First-principles data

| Formula | Space group | Functional | Volume [Å^3/atom] |
|---|---|---|---|
| Ti2MoMn | Fm-3m | r2SCAN | 15.5 |
| Fe2MnP3 | Pnma | r2SCAN | 11.7 |
| SbAs3 | C2/m | r2SCAN+rVV10 | 25.5 |
| MgBi2PbO8 | P-421m | r2SCAN | 13.1 |
| FeMn2MoSm2Ge4 | P-4m2 | r2SCAN | 18.4 |
| V2Rh3O10 | P21/c | r2SCAN | 12.8 |
| Al4Ni3SmO12 | Im-3 | r2SCAN | 9.0 |
| VSeF2 | R-3m | r2SCAN+U+rVV10 | 15.9 |